First-principles data

Calculations on the initial uptake of bis(diethylamino)silane after the inhibitor (dimethylamino)trimethylsilane (100 Pa; a full layer wherever it stays) on bare W(110) versus amorphous Si₃N₄ with 4.3 NH₂ and 4.3 NH per nm² (precursor at 10 Pa) with transition-state theory on optB88-vdW//r2SCAN+rVV10 (no better than guessing on published processes) (remark: r2SCAN+rVV10 missed its lab check on sticking probabilities; first steps on ideal surfaces, not a film's selectivity; one patch of a glass that a learned potential made; the slab has a lower form; this approach missed its lab check on selectivity; uptake on W(110) is rough) yield a log10 of the uptake rate on W(110) over that on Si3N4 (150 °C) of 5.8, a log10 of the uptake rate on W(110) over that on Si3N4 (250 °C) of 4.8 and a log10 of the uptake rate on W(110) over that on Si3N4 (350 °C) of 4.1.